DFT results

We ran r2SCAN+rVV10 on C2H2N4O12 (P21/c) and found that its Vzz(C) is -4.26 ×10²¹ V/m², its (Vxx − Vyy)/Vzz at the C site is 0.68, its Vzz(H) is 2.49 ×10²¹ V/m², its (Vxx − Vyy)/Vzz at the H site is 0.04, its size of the H NMR quadrupolar coupling CQ is 0.172 MHz and its H NQR frequency ν_NQR (highest line) is 0.131 MHz.

We ran r²SCAN on BiIn2SbO8 (Cmmm) and found that its shear modulus is 74.8 GPa, its modulus of elasticity is 196 GPa, its transverse contraction ratio is 0.31, its mass per unit volume is 7.43 g cm⁻³, its bulk modulus (K) is 166 GPa and its universal elastic anisotropy index is 2.1.